First-principles data

regular Si-Si bond with added H and OH near the interface of SiO2 on Si(001) (model 3), located in Si, interface 1 at a distance of 1.6 Å
functional: HSE06 hybrid DFT
remark: one site in one model; one charge is only metastable; a lower structure may be missing; its rebonding leaves an atom further out short of a bond; its depth differs with its charge; this method missed its lab check
thermodynamic charge-state transition energy (+1/0) from the top of the silicon valence band: -0.28 eV